Computed values

Within LAK ΔSCF on r²SCAN geometries, an O atom (of a hydroxyl; neighbours Zn at 2.13 Å (which has 5 O), In at 2.21 Å (5 O), In at 2.49 Å (6 O); H at 0.970 Å; 0.97 Å from the defect) at interstitial H (charge +1; as a hydroxyl; nearest metals Zn at 2.4 Å, Zn at 2.5 Å, In at 2.6 Å, In at 2.8 Å and Ga at 3.3 Å) in amorphous InGaZnO4 (cooled at 3 K/ps) (remark: a learned potential made the glass; without the cell's charged background, about 0.2 eV higher per unit of positive charge) is found to have an O 1s BE shift vs. mean O BE of the defect-free film of 1.70 eV.